Simulation summary

ScZrRuCu (#216), cell parameters taken from ScZrRuIr; hybrid DFT (HSE06); calculated band gap: 0.0 eV
Ru3Pt2Ni (#123), +1.5% biaxial strain parallel to (100); hybrid DFT (HSE06); calculated band gap: 0.0 eV
BaCaSr2Au8 (#12); hybrid DFT (HSE06); calculated band gap: 0.0 eV
W3Ge4Si2 (#21); DFT (PBEsol); calculated band gap: 0.0 eV
NbPt3 (Pm-3m), on the lattice of NbRh3; hybrid DFT (HSE06); calculated band gap: 0.0 eV
ordered CdS0.2Te0.8 (#160), uniaxial strain ε = +1.6% along [1-100]; hybrid DFT (HSE06); calculated band gap: 1.1 eV
B3P2Sb (P3m1), -0.75% biaxial strain in the (0001) plane; revTPSS; calculated band gap: 0.0 eV
TlInSeBr6 (#82); r2SCAN+rVV10; calculated band gap: 2.0 eV
RuRhPtAl3 (#38), (001) biaxial strain, ε_∥ = +3%, ε_⊥ = 0; hybrid DFT (HSE06); calculated band gap: 0.0 eV
MgSbSe2Br (#12); DFT-LDA; calculated band gap: 1.4 eV
AlB2N3 (#115), at 1.5 GPa; DFT (r2SCAN); calculated band gap: 2.9 eV
YBiO2I2 (#99), +1% biaxial strain parallel to (001); r2SCAN+D3(BJ); calculated band gap: 2.2 eV
BeTe (#225); WC; calculated band gap: 0.0 eV; vs measured: BeTe (zinc blende, F-43m): band gap 2.8 eV (300 K, indirect, optical reflection)
Ti3Nb3Ir2 (#25); hybrid DFT (HSE06); calculated band gap: 0.0 eV
CoPt (#51); HISS (remark: not the ground state); calculated band gap: 0.0 eV; vs measured: CoPt (P4/mmm): band gap 0 eV (metallic, no gap)
AgAuAl2O4 (#187), uniaxial [0001] strain of +3%, laterally clamped; hybrid DFT (HSE06); calculated band gap: 1.3 eV